At the DFT-r2SCAN level, HfN3TiV (0 1 0) (space group #44) (d_slab = 6.5 Å) (remark: doubtful) shows a WF of 2.8 eV. At the DFT (LDA) level, As2LaO8Sc (space group #119) shows an average electron effective mass of 0.54 m₀. At the revPBE level, Cl(O) (site 5 of 5) in GeO7SiY2 (space group #8) (1 of 21 replaced) (remark: doubtful: it includes the strain energy of another functional's geometry) shows a ΔE_sub of 5.1 eV. At the DFT (LDA) level, a (100)-oriented slab of F4GaRb (thickness ≈ 7 Å, indices referred to the ordered cell, H substituted for the outermost F) (remark: doubtful) shows an EA of 1.6 eV. At the PBE+D3(BJ) level, SSeW (space group #160) shows a volume of 19 Å3/atom. According to DFT-PBEsol, Pt2Mo-type MoNi2 has a cell length a of 2.590 Å, a b of 3.613 Å, a c of 7.616 Å, a crystallographic density D_x of 9.938 g/cc, a mean distance to the closest neighbouring atom of 2.519 Å and a shortest nearest-neighbor distance of 2.519 Å. At the revPBE level, the (11-20) surface of LiInAsCl (space group R3m) (6.3 Å film) shows a surface formation energy of 0.4 J/m². According to DFT-PBEsol, neutral V(Si) (site 2 of 3) in Ge2Si3 (space group #12) (30-atom simulation cell) has an average displacement of first-nearest-neighbor atoms away from the defect site of -0.530 Å and a max. displacement of host atoms of 2.002 Å. At the rev-vdW-DF2 level, neutral V(Mg) (site 3 of 3) in MgO2Pb (space group #99) (24-atom simulation cell) shows an average displacement of first-nearest-neighbor atoms away from the defect site of 0.025 Å. According to DFT-PBE, BiNaO6Zr2 (space group #12) has a harmonic mean of the directional hole effective masses of 1.829 m₀, an arithmetic mean of the Voigt and Reuss shear moduli of 30.65 GPa, a polycrystalline Young's modulus (Hill) of 75.52 GPa, a max. Γ phonon freq. (computed cell) of 742.5 cm-1, a Voigt-Reuss-Hill Poisson ratio ν_VRH of 0.232 and an isotropic aggregate V_P of 4.226 km/s. According to DFT-r2SCAN, neutral V(Ni) (10-fold site) in Ni17Th2 (space group #194) (supercell size: 38 atoms, chemical potential limit: Th-rich) has an energy of formation of 1.4 eV. According to DFT-PBE, BrClLi2 (11-20) (space group #156) (d_slab = 4.0 Å) has a calculated energy band gap of 5.5 eV. According to LCBOP (force field), a neutral C interstitial in C (space group Fd-3m) (32-atom cell, from the pure elements) has an energy of formation of 10.1 eV. At the revPBE level, boron nitride (space group #42) shows a calculated energy band gap of 3.5 eV. Experiment gives BN (phase not stated) a band gap of 5.9 eV (298 K). According to DFT-PBE, wurtzite GeSi (space group #186) has a volume of 22 Å3/atom. At the DFT (LDA) level, BrNaO3 (0 0 1) (space group #198) (d_slab = 13.3 Å) shows a valence band maximum below the vacuum level of 7.1 eV. According to optB86b-vdW, AgAu2Sn (space group #63) (remark: doubtful: it includes the strain energy of another functional's geometry) has a ΔH_f of -0.1 eV atom⁻¹. At the DFT-PBE level, Al3InN4 (space group #12) shows a volume of 10 Å3/atom. According to rev-vdW-DF2, Pt5S2Se8 (space group P-3m1) has a density of states within about 0.4 eV of the Fermi energy of 0.231 states/eV per atom. According to PBE+D3(BJ), MoNbS2Se2 (space group #187) has a density of states within about 0.4 eV of the Fermi energy of 0.398 states/eV per atom. According to CHGNet 0.3.0 (machine-learned potential), HgSeTeZn (11-20) (space group #160) (d_slab = 8.8 Å) has a surface formation energy of 0.1 J/m². At the DFT-PBEsol level, a neutral C-on-S antisite in Na4CaCS (space group P-6m2) (28-atom cell, from the pure elements) shows an energy of formation of 7.8 eV. According to PET-OMat-S (machine-learned potential), VMoCo2Ni2 (space group C2) has a B_0 of 220 GPa. At the optB88-vdW level, Au4In4SbSn3 (space group #6) (remark: doubtful: it includes the strain energy of another functional's geometry) shows a mixing energy relative to AuInSn and AuInSb in the Amm2 structure of 0.891 meV atom⁻¹.